| Compound | Space group | Functional | N(E) within ~0.4 eV of EF [states/eV per atom] |
|---|---|---|---|
| PtAgCu6 | P4/mmm, tetragonal | MS0 | 0.292 |